Q: What does DFT (r2SCAN) give for the (101) surface of alpha-MoSi2 (I4/mmm) (ending in Si over Mo)?
A: The outer atoms move out from slab middle (Si) is -0.17 Å.

Task: estimate the r2SCAN with HSE06 band edges result for F on O's site in NaPr(SeO4)2 (P-1) (site 2i at 0.44 0.41 0.18) (remark: 4f levels left out).
Answer: transition level above valence band (+1/0) 2.73 eV, transition level below conduction band (+1/0) 3.05 eV, transition level above valence band (0/-1) 2.91 eV and transition level below conduction band (0/-1) 2.87 eV

Q: What does hybrid DFT (HSE06) give for the (001) surface of beta-Li2TiO3 (C2/c) (outermost layer half a plane of Li, subsurface 3 O, from the bulk band edges)?
A: The ionization potential is 5.01 eV.

Task: estimate the hybrid DFT (HSE06) result for the (001) surface of monoclinic MgFeSi2O6 (C2/c) (outermost layer O, subsurface O, O and Si, from the bulk band edges).
Answer: electron affinity 1.89 eV

Task: estimate the hybrid DFT (HSE06) result for a random alloy of GaSb0.111As0.889 (F-43m).
Answer: gaps to the conduction edge at other points (L) 1.61 eV

Task: estimate the hybrid DFT (HSE06) result for the (001) surface of Ag2InAlTe4 (I-4) (ending in half a plane of AgIn over 2 Te, from the bulk band edges).
Answer: electron affinity 4.38 eV

Task: estimate the r2SCAN with HSE06 band edges result for interstitial S in cubic ordered Mg0.25Zn0.75S (P-43m).
Answer: transition level above valence band (-1/-2) 3.32 eV and transition level below conduction band (-1/-2) 0.25 eV

Q: What does hybrid DFT (HSE06) give for As on Ge's site in orthorhombic GeS (Pnma)?
A: The transition level above valence band (+1/-1) is 1.12 eV and the transition level below conduction band (+1/-1) is 0.57 eV.

Q: What does DFT (r2SCAN) give for the (001) surface of orthorhombic Gd-Ni-In compound Gd2Ni2In (Cmmm) (outermost layer Ni2In, subsurface 2 Gd)?
A: The work function is 4.32 eV.

Task: estimate the hybrid DFT (HSE06) result for Cd on Ga's site next to P on N's site in wurtzite GaN (P63mc) (remark: Cd_Ga–P_N can rearrange into a lower defect).
Answer: binding energy (positive if they attract) (Fermi level at mid-gap) -0.18 eV, binding energy (positive if they attract) (Fermi level at the conduction band's bottom) -0.18 eV and binding energy (positive if they attract) (between neutral defects) 0.63 eV

Q: What does r2SCAN+rVV10 with HSE06 band edges give for substitutional Ge on the P site in cubic ordered InAs0.25P0.75 (P-43m) (growth conditions most conducive to defect formation)?
A: The formation energy with Fermi level at valence band top (charge +2) is 1.84 eV, the formation energy with Fermi level at valence band top (charge +1) is 1.36 eV, the formation energy with Fermi level at valence band top (charge 0) is 1.09 eV and the formation energy with Fermi level at valence band top (charge -1) is 1.30 eV.

Task: estimate the r2SCAN with HSE06 band edges result for a vacancy on the Ga sublattice in triclinic Ag2CdZn3Ga2S8 (P1) (1a site, fractional coordinates 0.49, 0.34, 1.0, growth limit where the defect forms most readily).
Answer: formation energy with Fermi level at valence band top (charge +3) 1.34 eV, formation energy with Fermi level at valence band top (charge +2) 1.29 eV, formation energy with Fermi level at valence band top (charge +1) 1.65 eV, formation energy with Fermi level at valence band top (charge 0) 2.56 eV, formation energy with Fermi level at valence band top (charge -1) 3.62 eV and formation energy with Fermi level at valence band top (charge -2) 5.33 eV

Q: What does hybrid DFT (HSE06) give for a defect pair of substitutional C on the N site and a H interstitial defect in wurtzite AlN (remark: C_N–H_i(+4) may not be converged)?
A: The binding energy (positive if they attract) (C_N(+3) + H_i(+1) → C_N–H_i(+4)) is 0.27 eV.

Task: estimate the r2SCAN+rVV10 with HSE06 band edges result for a Te-on-Zn antisite in tetragonal zinc beryllium telluride Zn3BeTe4 (I-42m) (site at 0 0 0, multiplicity 2, Wyckoff letter a).
Answer: zero phonon line (hole capture at charge -1) 1.45 eV, relaxation energy (hole capture at charge -1) 0.71 eV, mean phonon energy (hole capture at charge -1) 12 meV, lower bound on the Huang Rhys factor (hole capture at charge -1) 60.2, classical barrier to nonradiative capture (hole capture at charge -1) 0.19 eV and emission peak if radiative (hole capture at charge -1) 0.74 eV

Q: What does r2SCAN+U give for a random alloy of SrMo0.5Ru0.5O3 (Pm-3m)?
A: The volume is 12.4 Å³/atom.

Task: estimate the r2SCAN+rVV10 result for the (0001) surface of trigonal barium calcium antimonide BaCa2Sb2 (P-3m1) (outermost layer Ca, subsurface Sb).
Answer: surface energy 0.59 J/m2